First-principles data

r²SCAN predicts that Cs2Mn4SnTe3 (No. 38) has a formation energy of -0.65 eV/atom. optB86b-vdW gives KSrSb (No. 129) a formation energy of -0.79 eV/atom. r²SCAN gives Ni5ZnGa2 (No. 25) a formation energy of -0.28 eV/atom. r²SCAN gives Ga2SeS (P63mc) a formation energy of -0.72 eV/atom. r²SCAN gives Cs3Rb2(SCN)5 (No. 1) a formation energy of -0.52 eV/atom. GGA-PBE gives CsTe (P-62m) a formation energy of -0.90 eV/atom. r2SCAN+rVV10 predicts that BaNiTeO6 (No. 149) has a formation energy of -1.69 eV/atom. r²SCAN predicts that CsRbI2 (R-3m) has a formation energy of -1.75 eV/atom.